When Mg5Cd3S8 [P-4] (-0.5% uniaxial strain along [100]) is calculated with PBEsol, the volume per atom is 23.3 Å³ per atom.